Computed values

Q: What does PBEsol ΔSCF on r²SCAN geometries give for a magnesium substitutional on hafnium next to an oxygen vacancy in ordered Hf0.5Zr0.5O2 in Pc (polar orthorhombic phase, Hf and Zr in alternate (001) planes, charge -2, on the O site with 2 Hf at 2.13 to 2.25 Å and 2 Zr at 2.13 to 2.26 Å, atom: O with 2 Zr at 2.06 to 2.22 Å, 1 Hf at 2.21 Å and 1 Mg at 2.22 Å, 2.2 Å from the defect) (remark: such values missed their lab check)?
A: The O 1s XPS chemical shift vs. the equivalent site in the defect-free crystal is -0.72 eV and the O 1s binding energy minus its site-averaged value in the defect-free lattice is -0.49 eV.